| compound | space group | case | functional | remark | result |
|---|---|---|---|---|---|
| baddeleyite-type hafnium oxide | - | nearest-neighbor Mg(Hf)–Ti(Hf) pair, charge -2, atom: Ti with 7 O at 1.80 to 2.37 Å, part of the defect | r²SCAN | - | ground-state partial charge on titanium from Bader analysis 2.29 e |
| bare (0001)-oriented Ru | - | band of the symmetric C-H stretch of CH3 bonded to C (2 modes per cell) at the reacting site after the step SiH3(NiPr2) → SiH3* + NiPr2*, A_cell = 1.0 nm² | rev-vdW-DF2 | not checked against measurements; the product may have lower forms | IR intensity per cell with the field normal to the surface 13 km/mol |
| gas-phase dissociation Si(CH2SiMe3)F3 → Si(CH2SiMe3)F2 + F | - | - | CCSD(T)//ωB97X-D3(BJ) | not checked against measurements | D_0 7.10 eV |
| amorphous InGaZnO_x (In/Ga/Zn molar ratio 2/1/3) | - | O atom (bonded to 1 In and 3 Zn; 2.80 Å from the defect) at interstitial H (charge -1; as H on metal; nearest metals Zn at 1.6 Å, In at 1.9 Å, Zn at 2.4 Å, Zn at 2.5 Å and Ga at 2.9 Å) | r²SCAN | such values missed their lab check; a learned potential made the glass; usually not the lowest form at this charge | oxygen-17 quadrupolar coupling C_Q 2.43 MHz; η (EFG) 0.60 |
| Mo3Al | Pm-3n | B trapped at a vacancy of Mo, B next to 11 Mo and 1 Al, one Al atom moved from its own site to a site of Mo, including the vacancy's formation, B taken from B2H6 with release of H2, removed Mo referred to the pure element | r2SCAN+rVV10 on rescaled r2SCAN geometries | not checked against measurements | E_sol (no ZPE) 2.62 eV; ΔE_sol (with r2SCAN ZPE correction) 2.22 eV |
| amorphous InGaZnO_x (In/Ga/Zn molar ratio 1/2/1) | - | Ga atom (bonded to 4 O; 3.48 Å from the defect) at interstitial H (charge -1; as H on metal; nearest metals Ga at 1.5 Å, Ga at 2.6 Å, Ga at 2.8 Å, Ga at 3.4 Å and Zn at 3.4 Å) | LAK on r2SCAN geometries | such values missed their lab check; a learned potential made the glass; usually not the lowest form at this charge; includes a lasting rearrangement of the glass | ⁷¹Ga NMR quadrupolar coupling parameter C_Q 11.9 MHz |
| [Cr(C2H3O2)2(H2O)4]⁺ in aqueous solution | - | octahedral, quartet, ligand bound by 2 carboxyl O; ligand, in any protonation state: acetate | ωB97M-V/SMD//B3LYP-D4 with no outer waters | - | ε_HOMO -10.592 eV; orbital energy of the possibly diffuse LUMO 0.203 eV; gas-to-solution transfer energy (continuum solvent model) -322.8 kJ mol⁻¹; dipole moment relative to the centre of mass 9.16 D |
| amorphous gallium-zinc oxide (1:1 Ga:Zn) | - | O atom (bonded to 1 Ga and 3 Zn; 2.52 Å from the defect) at an O vacancy holding one H (charge +1; as H on metal; the missing O was bonded to 2 Ga and 2 Zn; nearest metals Ga at 1.8 Å, Ga at 2.1 Å, Zn at 2.4 Å, Zn at 2.4 Å and Zn at 3.5 Å) | r²SCAN | not checked against measurements; a learned potential made the glass; without the cell's charged background, about 0.2 eV higher per unit of positive charge; with the core hole its sign may differ | initial-state O 1s core-level binding energy shift relative to the O average in the defect-free film 0.42 eV; initial-state O 1s core-level binding energy shift relative to the same atom in the defect-free structure 0.29 eV |
| shorted MIM capacitor with a wurtzite Al0.86Sc0.14N(0001) dielectric and Ta(111) electrodes | - | thickness 8 cation layers, zigzag-chain ordering of the minority cation, bcc-Ta strained to the film's in-plane lattice, single domain, abrupt interfaces | RPBE on r2SCAN+rVV10 geometries | the same calculation in r2SCAN+rVV10 missed its lab check; an electrode reconstructed; includes any change in the interface's bonding | change in electron barrier height on polarisation reversal (pointing away from the electrode minus towards it) 0.08 eV |
| the reaction Si3H8* + F* → SiH3SiH2SiH2* + HF* on Si-terminated hexagonal MoSi2(10-11) | - | - | r2SCAN+rVV10//rev-vdW-DF2 | the same calculation in rev-vdW-DF2 missed its lab check; the surface itself rearranges | activation energy E_a (reference: reactants adsorbed separately) 1.57 eV |
| cubic diamond (carbon) | - | nearest-neighbor Mg(C)–V(C) pair, charge -3, spin 1/2, about Ci symmetry, nucleus: Mg with 6 C at 2.05 to 2.07 Å, part of the defect, 2.06 Å from the atom with the most spin | HSE | the isotropic part lacks core polarization | isotropic hyperfine constant a(²⁵Mg) 9.72 MHz; ²⁵Mg axial hyperfine parameter b (A∥ = a + 2b) -0.23 MHz |
| RuTi | Pm-3m | Ir on Ru's site, rich limits set by the pure elements or spontaneous vacancies, ignoring other compounds | r²SCAN | not checked against measurements | dissolution energy of Ir from bulk Ir (Ru-rich) -0.44 eV; dissolution energy of Ir from bulk Ir (Ti-rich) -2.14 eV |